Computed values

compound	space group	theory	calculated Eg (with SOC) [eV]
K3CmV2O8	P21/m	DFT-r2SCAN	2.87
Cr4SbSe8	R-3m, rhombohedral	DFT-r2SCAN	0.00
Sr3InGaSn2	Imm2, orthorhombic	DFT-r2SCAN	0.00
ScHfTi	Cmcm, orthorhombic	DFT-r2SCAN	0.00
ScHfCoZn	P4mm, tetragonal	DFT-r2SCAN	0.00
ScTa2(P2O7)3	P21/c, monoclinic	DFT-r2SCAN	0.00
Y2Al2SnSi	Amm2, orthorhombic	DFT-r2SCAN	0.00
BaBiTeO6	P312, trigonal	DFT-r2SCAN	0.00